Calculated properties

r2SCAN+rVV10 run on P63/mmc Ti3Al(10-10) on P63/mmc Hf(10-11) finished: work of separation = 3.83 J m⁻², shortest interatomic distance across the interface = 2.72 Å, work function of the film minus that of the substrate = 0.275 eV
r2SCAN+rVV10 run on P3121 BeF2(10-11) on Fm-3m CaTe(100) finished: work of separation = 0.696 J m⁻², shortest interatomic distance across the interface = 2.18 Å, interface dipole = 1.44 eV
r2SCAN+rVV10 run on P63/mmc RhTe(10-10) on Im-3m W(110) finished: work of separation = 3.67 J m⁻², shortest interatomic distance across the interface = 2.58 Å, work function of the film minus that of the substrate = -0.208 eV
r2SCAN+rVV10 run on P4mm BaTiO3(110) on P63mc InN(11-20) finished: work of separation = 1.33 J m⁻², shortest interatomic distance across the interface = 2.10 Å, interface dipole = -0.555 eV
r2SCAN+rVV10 run on P63/mmc Mg(10-10) on Pnma Fe3C(010) finished: work of separation = 1.90 J m⁻², shortest interatomic distance across the interface = 2.25 Å, work function of the film minus that of the substrate = -0.409 eV
r2SCAN+rVV10 run on Pm-3m ZrRu(110) on Ia-3 La2O3(110) (remark: this method failed a lab check: work of separation) finished: work of separation = 1.59 J m⁻²
r2SCAN+rVV10 run on R-3c Fe2O3(0001) on P6322 BaAl2O4(0001) finished: work of separation = 2.66 J m⁻², shortest interatomic distance across the interface = 2.03 Å, interface dipole = 0.826 eV
r2SCAN+rVV10 run on P21/m TaSe3(001) on Fm-3m Ag(110) finished: work of separation = 1.08 J m⁻², shortest interatomic distance across the interface = 2.57 Å, work function of the film minus that of the substrate = 1.47 eV
r2SCAN+rVV10 run on Cmcm ScGe(111) on R3m MoS2(0001), fit 2 (remark: this method failed a lab check: work of separation) finished: work of separation = 0.583 J m⁻²
r2SCAN+rVV10 run on Im-3m W(110) on F-43m CuBr(110) (remark: this method failed a lab check: work of separation) finished: work of separation = 2.26 J m⁻²
r2SCAN+rVV10 run on Pnma LaCrO3(100) on F-43m ZnSe(110) finished: work of separation = 1.25 J m⁻², shortest interatomic distance across the interface = 1.98 Å, interface dipole = -1.50 eV
r2SCAN+rVV10 run on P-3m1 MgBr2(0001) on Amm2 BaTiO3(100) finished: work of separation = 0.272 J m⁻², shortest interatomic distance across the interface = 3.07 Å, interface dipole = -0.198 eV
r2SCAN+rVV10 run on Im-3m Li(110) on Pm-3m TbMg(110), coincidence cell 3 finished: work of separation = 1.38 J m⁻², shortest interatomic distance across the interface = 2.85 Å, work function of the film minus that of the substrate = -0.424 eV
r2SCAN+rVV10 run on Pm-3n Nb3Te(100) on I-42d AgAlS2(101) (remark: this method failed a lab check: work of separation) finished: work of separation = 2.11 J m⁻²
r2SCAN+rVV10 run on Pm-3m RbCaF3(110) on Cc Cu2GeSe3(010), coincidence cell 2 finished: work of separation = 0.611 J m⁻², shortest interatomic distance across the interface = 1.86 Å, interface dipole = -0.991 eV
r2SCAN+rVV10 run on F-43m SiC(110) on Ia-3 Y2O3(110) finished: work of separation = 1.85 J m⁻², shortest interatomic distance across the interface = 1.68 Å, interface dipole = 3.08 eV
r2SCAN+rVV10 run on Fm-3m NdSb(100) on Pnma GeSe(100) (remark: this method failed a lab check: work of separation) finished: work of separation = 0.677 J m⁻²
r2SCAN+rVV10 run on P-4m2 InGaSb2(100) [zincblende (110)] on R-3m LiRhO2(10-14) finished: work of separation = 0.958 J m⁻², shortest interatomic distance across the interface = 1.89 Å, interface dipole = 0.102 eV
r2SCAN+rVV10 run on R3m BaTiO3(11-20) on Pm-3m SrTiO3(100), coincidence cell 2 finished: work of separation = 1.24 J m⁻², shortest interatomic distance across the interface = 1.93 Å, interface dipole = -0.583 eV
r2SCAN+rVV10 run on P-4m2 InGaAs2(100) [zincblende (110)] on F-43m CdSe(110) finished: work of separation = 1.17 J m⁻², shortest interatomic distance across the interface = 2.49 Å, interface dipole = -0.0348 eV
r2SCAN+rVV10 run on P42/mnm NiF2(100) on Pm-3m SrTiO3(110) finished: work of separation = 1.96 J m⁻², shortest interatomic distance across the interface = 1.94 Å, interface dipole = 1.60 eV
r2SCAN+rVV10 run on R-3m RbYS2(10-14) on F-43m CdSe(110) finished: work of separation = 0.504 J m⁻², shortest interatomic distance across the interface = 2.57 Å, interface dipole = -1.10 eV
r2SCAN+rVV10 run on Cmcm ScSi(010) on P-43m Cu3NbS4(110) (remark: this method failed a lab check: work of separation) finished: work of separation = 1.30 J m⁻²
r2SCAN+rVV10 run on Pnnm NiSb2(110) on Pm-3m SmRh(100), coincidence cell 3 finished: work of separation = 3.07 J m⁻², shortest interatomic distance across the interface = 2.57 Å, work function of the film minus that of the substrate = 0.323 eV
r2SCAN+rVV10 run on Fm-3m GeTe(100) on P4/nmm BiOBr(001) finished: work of separation = 0.244 J m⁻², shortest interatomic distance across the interface = 3.54 Å, interface dipole = -0.0936 eV
r2SCAN+rVV10 run on I4/mmm Sr2TiO4(001) on P63/mmc MoSe2(0001) finished: work of separation = 0.435 J m⁻², shortest interatomic distance across the interface = 3.23 Å, interface dipole = -0.670 eV
r2SCAN+rVV10 run on Pbcn MgNb2O6(100) on Pnna SnWO4(010) finished: work of separation = 1.61 J m⁻², shortest interatomic distance across the interface = 2.01 Å, interface dipole = -1.32 eV
r2SCAN+rVV10 run on P42/mnm RuIn3(100) on P21/c La2SiO5(100) finished: work of separation = 1.02 J m⁻², shortest interatomic distance across the interface = 2.17 Å, interface dipole = 2.26 eV
r2SCAN+rVV10 run on Pnma Sb2Se3(100) on P4/nmm LaCuOSe(102) finished: work of separation = 0.541 J m⁻², shortest interatomic distance across the interface = 2.82 Å, interface dipole = 0.201 eV
r2SCAN+rVV10 run on P-4m2 AlInP2(112) [zincblende (110)] on Ia-3 Sc2O3(110) finished: work of separation = 0.858 J m⁻², shortest interatomic distance across the interface = 1.75 Å, interface dipole = 1.91 eV
r2SCAN+rVV10 run on I4/mcm Mo2B(101) on R-3m PdCoO2(01-15) finished: work of separation = 4.30 J m⁻², shortest interatomic distance across the interface = 2.02 Å, work function of the film minus that of the substrate = -0.215 eV
r2SCAN+rVV10 run on Ir(001) coating on TiN(110) finished: work of separation = 4.24 J m⁻², work of adhesion (limited to the metal's work of cohesion) = 4.24 J m⁻², wetting angle θ = 78.9 deg, interface distance d_int = 2.00 Å